First-principles data

the Ba-Sr-Pd compound BaSr2Pd (space group Cmcm) was studied in r2SCAN+rVV10, where its atomic volume equals 40.8 Å3/atom.